Computed values

Calculations on a random alloy of In0.622Al0.378Sb (space group F-43m) with r2SCAN+rVV10 yield a mixing enthalpy of 6.1 meV/atom, an interaction parameter of mixing Ω_mix of 0.052 eV per shared site, a mass density of 5.21 g cm⁻³ and a relative volume of mixing ΔV_mix/V_Vegard of -0.3 %. Calculations on a random solid solution of In0.104Ga0.896Se (space group No. 187) with r2SCAN+rVV10 yield a mixing enthalpy of 5.2 meV/atom, an interaction parameter of mixing Ω_mix of 0.111 eV per shared site, a mass density of 5.08 g cm⁻³ and a relative volume of mixing ΔV_mix/V_Vegard of 0.2 %. Calculations on a random solid solution of InAs0.756Sb0.244 (space group No. 216) with r2SCAN+rVV10 yield a mixing enthalpy of 13.0 meV/atom, an interaction parameter of mixing Ω_mix of 0.140 eV per shared site, a mass density of 5.64 g cm⁻³ and a relative volume of mixing ΔV_mix/V_Vegard of -0.1 %. Calculations on a random alloy of Ca0.875Y0.125VO3 (space group Pnma) with r2SCAN+U yield a mixing enthalpy of -7.2 meV/atom, an interaction parameter of mixing Ω_mix of -0.328 eV per shared site, a net magnetic spin moment μ_spin of 0.00 μB/atom, a mass density of 4.46 g cm⁻³ and a relative volume of mixing ΔV_mix/V_Vegard of -0.2 %. With r²SCAN, we obtain for a random alloy of Sc0.75Mg0.25Ni2Sn (space group Fm-3m) a mixing enthalpy of 5.5 meV/atom, an interaction parameter of mixing Ω_mix of 0.118 eV per shared site, a mass density of 7.73 g cm⁻³ and a relative volume of mixing ΔV_mix/V_Vegard of 0.2 %. Calculations on a random solid solution of CuAl0.233Sc0.767O2 (space group No. 166) with r²SCAN yield a mixing enthalpy of 28.4 meV/atom, an interaction parameter of mixing Ω_mix of 0.635 eV per shared site, a mass density of 4.70 g cm⁻³ and a relative volume of mixing ΔV_mix/V_Vegard of 0.1 %. With r²SCAN, we obtain for a random solid solution of CuW0.625Mo0.375O4 (space group No. 2) a mixing enthalpy of 0.6 meV/atom, an interaction parameter of mixing Ω_mix of 0.014 eV per shared site, a net magnetic spin moment μ_spin of 0.00 μB/atom, a mass density of 6.93 g cm⁻³ and a relative volume of mixing ΔV_mix/V_Vegard of -0.1 %. Calculations on a random solid solution of NbTiAlC (space group No. 194) with r²SCAN yield a mixing enthalpy of -16.8 meV/atom, an interaction parameter of mixing Ω_mix of -0.134 eV per shared site, a mass density of 5.26 g cm⁻³ and a relative volume of mixing ΔV_mix/V_Vegard of -0.2 %. With r²SCAN, we obtain for a random solid solution of La0.25Sr0.75Pd2Ge2 (space group No. 139) a mixing enthalpy of 4.0 meV/atom, an interaction parameter of mixing Ω_mix of 0.106 eV per shared site, a mass density of 7.70 g cm⁻³ and a relative volume of mixing ΔV_mix/V_Vegard of -0.1 %. With r²SCAN, we obtain for a random solid solution of Sc0.233Mg0.767Se (space group No. 225) a mixing enthalpy of 48.8 meV/atom, an interaction parameter of mixing Ω_mix of 0.546 eV per shared site, a mass density of 4.36 g cm⁻³ and a relative volume of mixing ΔV_mix/V_Vegard of 0.5 %. Calculations on a random solid solution of Sr2Co0.25Ca0.75WO6 (space group No. 2) with r2SCAN+U yield a mixing enthalpy of 2.4 meV/atom, an interaction parameter of mixing Ω_mix of 0.130 eV per shared site, a mass density of 6.13 g cm⁻³ and a relative volume of mixing ΔV_mix/V_Vegard of 0.0 %. With r²SCAN, we obtain for a random solid solution of ZrIr0.25Mn0.75Ge (space group No. 62) a mixing enthalpy of 5.6 meV/atom, an interaction parameter of mixing Ω_mix of 0.090 eV per shared site, a mass density of 8.26 g cm⁻³ and a relative volume of mixing ΔV_mix/V_Vegard of -0.2 %. Calculations on a random solid solution of Al3.5Fe0.5C3 (space group No. 166) with r²SCAN yield a mixing enthalpy of 69.6 meV/atom, an interaction parameter of mixing Ω_mix of 1.114 eV per shared site, a net magnetic spin moment μ_spin of 0.00 μB/atom, a mass density of 3.27 g cm⁻³ and a relative volume of mixing ΔV_mix/V_Vegard of 2.2 %. Calculations on a random solid solution of LaTi0.25Co0.75O3 (space group No. 62) with r2SCAN+U yield a mixing enthalpy of -81.9 meV/atom, an interaction parameter of mixing Ω_mix of -2.183 eV per shared site, a mass density of 6.65 g cm⁻³ and a relative volume of mixing ΔV_mix/V_Vegard of 0.4 %. With r²SCAN, we obtain for a random solid solution of Ag0.733Cu1.267ZnSnS4 (space group No. 121) a mixing enthalpy of 7.9 meV/atom, an interaction parameter of mixing Ω_mix of 0.136 eV per shared site, a mass density of 4.69 g cm⁻³ and a relative volume of mixing ΔV_mix/V_Vegard of -0.2 %. Calculations on a random solid solution of Ga1.917Gd0.083O3 (space group No. 12) with r²SCAN yield a mixing enthalpy of 17.4 meV/atom, an interaction parameter of mixing Ω_mix of 1.092 eV per shared site, a net magnetic spin moment μ_spin of 0.12 μB/atom, a mass density of 6.02 g cm⁻³ and a relative volume of mixing ΔV_mix/V_Vegard of 0.8 %.